DFT (r2SCAN) run on NaLiWO4 (#91) finished: density = 5.45 g/cm³, energy above competing phases = 22 meV/atom, cohesive energy = 5.50 eV/atom
DFT (r2SCAN) run on Sc2IF5 (Pbam) finished: density = 3.10 g/cm³, cohesive energy = 5.48 eV/atom
DFT (PBEsol) run on Re5RuAl7 (#129) finished: density = 11.18 g/cm³, energy above competing phases = 9 meV/atom, states at Fermi level = 0.12 per eV per atom
DFT (r2SCAN) run on ZnB4O7 (Cmcm) finished: density = 4.05 g/cm³, energy above competing phases = 22 meV/atom, cohesive energy = 6.26 eV/atom
DFT (r2SCAN) run on Fe2Pd5 (#15) finished: density = 10.61 g/cm³, energy above competing phases = 32 meV/atom, cohesive energy = 4.39 eV/atom, states at Fermi level = 0.62 per eV per atom
r²SCAN+rVV10 run on Ca2CdS3 (#164) finished: density = 3.66 g/cm³, energy above competing phases = 29 meV/atom, cohesive energy = 4.38 eV/atom
r²SCAN+rVV10 run on Na2ScSbTe4 (#10) finished: density = 5.03 g/cm³, energy above competing phases = 2 meV/atom, cohesive energy = 3.38 eV/atom
DFT (r2SCAN) run on La2Ir (P42/mnm) finished: density = 7.70 g/cm³, energy above competing phases = 6 meV/atom, cohesive energy = 5.67 eV/atom, states at Fermi level = 0.76 per eV per atom
hybrid DFT (HSE06) run on AlB31N32 (#215) finished: density = 3.54 g/cm³, energy above competing phases = 85 meV/atom
r²SCAN+rVV10 run on Ba2Sr2SiTe2 (#24) finished: density = 4.78 g/cm³, energy above competing phases = 64 meV/atom, cohesive energy = 3.94 eV/atom
DFT (r2SCAN) run on CaCoC2 (#38) finished: density = 4.07 g/cm³, energy above competing phases = 57 meV/atom, cohesive energy = 5.62 eV/atom, states at Fermi level = 0.11 per eV per atom
DFT (r2SCAN) run on Zr3BN (Cmcm) finished: density = 6.60 g/cm³, energy above competing phases = 74 meV/atom, cohesive energy = 6.68 eV/atom, states at Fermi level = 0.54 per eV per atom
DFT (r2SCAN) run on Sc4V6C9 (#6), treated as non-magnetic finished: density = 4.90 g/cm³, cohesive energy = 6.50 eV/atom, states at Fermi level = 0.285 per eV per atom
revTPSS run on Ni2HfGa (#194) finished: density = 10.92 g/cm³, states at Fermi level = 0.58 per eV per atom
DFT (r2SCAN) run on BaTa2O6 (Cmcm) finished: density = 8.03 g/cm³, energy above competing phases = -45 meV/atom, cohesive energy = 7.17 eV/atom [experimental value: BaTa2O6 (hexagonal, P6/mmm): density 7.65 g/cm³ (experimental density)]
DFT (r2SCAN) run on CuGeB6 (#64) finished: density = 4.54 g/cm³, energy above competing phases = 87 meV/atom, cohesive energy = 5.51 eV/atom
DFT (r2SCAN) run on ZnGa5ZrN7 (#4) finished: density = 5.97 g/cm³, energy above competing phases = 44 meV/atom, cohesive energy = 4.66 eV/atom
DFT (r2SCAN) run on LiVO3 (#62) finished: density = 3.00 g/cm³, energy above competing phases = 56 meV/atom, cohesive energy = 5.43 eV/atom [experimental value: LiVO3 (monoclinic, C2/c): density 3.0005 g/cm³]
DFT (r2SCAN) run on MgHf2N3 (#12) finished: density = 10.42 g/cm³, energy above competing phases = 29 meV/atom, cohesive energy = 6.55 eV/atom, states at Fermi level = 0.21 per eV per atom
DFT (r2SCAN) run on NaHf2TaAl10Si (#129) finished: density = 5.55 g/cm³, energy above competing phases = 14 meV/atom, cohesive energy = 4.50 eV/atom, states at Fermi level = 0.18 per eV per atom
HSEsol run on Cu16Zn8Sn7TaPTe7Se24 (#8) finished: density = 5.89 g/cm³, energy above competing phases = 54 meV/atom
DFT (r2SCAN) run on beta-W finished: density = 18.92 g/cm³, cohesive energy = 7.86 eV/atom, states at Fermi level = 0.302 per eV per atom [experimental value: density 19.1 g/cm³ (β (A15, Cr3Si type), pycnometric); W (Im-3m): cohesive energy 8.67 eV per atom (0 K)]
r²SCAN+rVV10 run on RbTa7Mo2N10 (P63/mmc) finished: density = 12.63 g/cm³, energy above competing phases = 58 meV/atom, cohesive energy = 7.11 eV/atom, states at Fermi level = 0.06 per eV per atom
DFT (r2SCAN) run on HfRh (Pm-3m) finished: density = 13.56 g/cm³, energy above competing phases = 71 meV/atom, cohesive energy = 6.78 eV/atom, states at Fermi level = 0.86 per eV per atom
DFT (r2SCAN) run on FeB (#166) finished: density = 6.22 g/cm³, energy above competing phases = 205 meV/atom, cohesive energy = 5.49 eV/atom, states at Fermi level = 0.38 per eV per atom [experimental value: FeB (orthorhombic, Pnma): density 6.7 g/cm³]
r²SCAN+D4 run on LuGeSe3 (#14) finished: density = 7.21 g/cm³, energy above competing phases = 119 meV/atom
DFT (r2SCAN) run on WCo6Ga (Fm-3m) finished: density = 10.93 g/cm³, energy above competing phases = 182 meV/atom, cohesive energy = 4.76 eV/atom, states at Fermi level = 0.52 per eV per atom
DFT (r2SCAN) run on Y2Zr5N8 (R-3m) finished: density = 6.39 g/cm³, energy above competing phases = 113 meV/atom, cohesive energy = 6.82 eV/atom, states at Fermi level = 0.11 per eV per atom
DFT (r2SCAN) run on Ti3Ga2Al (#123) finished: density = 5.48 g/cm³, energy above competing phases = 7 meV/atom, cohesive energy = 4.39 eV/atom, states at Fermi level = 0.66 per eV per atom
DFT (r2SCAN) run on TlIr3O6 (Cmcm) finished: density = 8.97 g/cm³, energy above competing phases = 163 meV/atom, cohesive energy = 4.77 eV/atom, states at Fermi level = 0.70 per eV per atom
DFT (r2SCAN) run on Ti3Mo2Tc2 (#63) finished: density = 8.32 g/cm³, energy above competing phases = 56 meV/atom, cohesive energy = 5.76 eV/atom, states at Fermi level = 0.92 per eV per atom
DFT (r2SCAN) run on L21 YPd2Sn finished: density = 9.07 g/cm³, energy above competing phases = 27 meV/atom, cohesive energy = 4.78 eV/atom, states at Fermi level = 0.46 per eV per atom